Calculations on an O atom (bonded to 3 In and 1 Zn at 2.05 to 2.34 Å) in amorphous InGaZnO4 generated with a cooling rate of 270 K/ps (pristine structure from quench run 7) with r²SCAN with semicore states (remark: such values missed their lab check; a learned potential made the glass) yield a C_Q (e²qQ/h) of ¹⁷O of 2.12 MHz.